[DFT-r2SCAN] Ca3Ru2Ge7 (space group Cmmm): N_3d(E_F) of Ca in states/(eV·Ca atom) = 0.24, N_4d(E_F) of Ru in states/(eV·Ru atom) = 0.67, N_4s(E_F) of Ge in states/(eV·Ge atom) = 0.058, N_4p(E_F) of Ge in states/(eV·Ge atom) = 0.29
[r2SCAN+rVV10] Bi2RhSr (space group #63): N_4d(E_F) of Sr in states/(eV·Sr atom) = 0.21, N_4d(E_F) of Rh in states/(eV·Rh atom) = 0.55, N_6s(E_F) of Bi in states/(eV·Bi atom) = 0.040, N_6p(E_F) of Bi in states/(eV·Bi atom) = 0.32